Simulation summary

At the HSE level, the In_Na[0] defect (site 1 of 2) in Na₂YInI₆ (space group R3, rhombohedral) (supercell size: 30 atoms) shows an average outward displacement of the defect's nearest neighbors of 0.151 Å and a largest atomic shift in the host crystal of 0.286 Å. According to LDA, IrNiCu2Al4 (space group Cmm2) has a density of electronic states g(E) within roughly 0.4 eV on either side of the Fermi level of 0.285 states/eV per atom. At the GGA-PBEsol level, Co₂PdNi (space group P6̄m2, hexagonal) shows a lattice constant a of 2.567 Å and a lattice constant c of 16.32 Å. At the r²SCAN level, the Vac_Ti[0] defect in TiNbCo₅Al (space group P4/mmm, tetragonal) (32-atom cell, chemical potentials of the pure elements) shows an energy of formation of 2.7 eV. At the GGA-PBEsol level, the (101̄0) Rh₂Pd₇ surface (space group P3̄1m, trigonal) (4.1 Å slab) shows a work function Φ of 4.7 eV. According to r²SCAN, Ru4Rh5 (space group I4/mmm) has a lattice constant a of 8.047 Å and a lattice constant c of 3.790 Å. According to r²SCAN, Al₂TeSSe (space group Cc, monoclinic) has an incompressibility of 27 GPa. At the GGA-PBEsol level, IrCu2In3 (space group C2/m) shows a calculated electronic band gap of 0.0 eV. At the r2SCAN+D3(BJ) level, the I_S defect (site 5 of 10) in ordered W₀.₈Mo₀.₂S₂ (space group R3m, rhombohedral) (1/30 substitution) shows a lattice constant a of 3.175 Å, a lattice constant c of 94.20 Å, an average distance from the dopant site to its 3 nearest neighbors of 2.814 Å and an atomic volume change ΔΩ/Ω_0 of 1.920 %. At the rVV10 level, SrCa₃S₂Cl₄ (space group Pm, monoclinic) shows an incompressibility of 26 GPa. According to rVV10, VSb3Se8 (space group R-3m) (remark: without LO-TO splitting) has a top zone-centre optical mode of 229 cm-1. At the GGA-PBEsol level, Ti2IrCo2PtAl2 (space group P-4m2) shows an E_f of -0.8 eV atom⁻¹.